rev-vdW-DF2 gives solid In2(C6H9F3NO)2(Me)4 (C6H9F3NO has SMILES CC(C)(C)N=C([O-])C(F)(F)F) (molecular crystal, space group P21/c, 2 formula units per primitive cell, hypothetical packing copied from the Al analogue, an ordered model of a disordered crystal) a shortest intermolecular In-F contact of 3.72 Å.